FrYS4 (P4/nbm, no. 125)
functional: r²SCAN + spin-orbit coupling
valence spin splitting: 0.00 meV
valence spin splitting coefficient α: 0.00 eV Å
conduction spin splitting: 0.00 meV
conduction spin splitting coefficient α: 0.00 eV Å